{"compound": "cubic boron arsenide", "system": "temperature: 150", "method": "r²SCAN+rVV10", "lattice thermal conductivity along c at 150 K by the Boltzmann equation in r2SCAN [W/(m K)]": 3418.13}
{"compound": "Suzuki phase Na6CdCl8", "system": "temperature: 150, grain: 20", "method": "DFT-r2SCAN", "lattice thermal conductivity along c at 150 K by the Boltzmann equation in r2SCAN [W/(m K)]": 3.01}